compound  system  theory  remark  result
N-for-O substitution in amorphous In-Zn oxide with 1 In to every 3 Zn  O site originally coordinated by three Zn at 1.98, 2.03 and 2.04 Å and one In at 2.06 Å  DD-PBE0  a learned potential made the glass; not checked against measurements, and a related check on crystals missed; a single hole may be bound too weakly; one site in one model  effective correlation energy U -0.19 eV
an O vacancy near the interface of nitrided SiO2 on the polar faces of 4H-SiC  2.3 Å into the amorphous SiO2 from interface 2, the C face, (000-1), of 4H-SiC against nitrided SiO2, at a site bonded to 2 Si  HSE06  one site in one model; not converged with the cell's size; this method missed its lab check  effective correlation energy U (charge +1) -0.83 eV
peroxo species hosting self-trapped holes (charge state +2) in amorphous In-Ga-Zn-O (cation composition 4:2:3)  located within a few Å of an O atom contributing to the VBM, whose bonds were originally 1.90 Å to Zn and 2.04 and 2.17 Å to In  HSE06 (relaxed in HSE06)  a learned potential made the glass; not checked against measurements, and a related check on crystals missed; one site in one model  effective correlation energy U -0.78 eV
near-interfacial O_i defect in a SiO2/Si3N4 stack  within amorphous SiO2, 1.9 Å off interface 1, attached to 2 Si in charge state q = +2, to 2 Si in charge state q = -2  HISS  one site in one model; includes a wider rearrangement of the stack; the defect moves or rebonds away from this site; not converged with the cell's size; the same calculation in HSE06 missed its lab check  effective correlation energy U (charge +1) 0.72 eV; effective correlation energy U (charge 0) 2.75 eV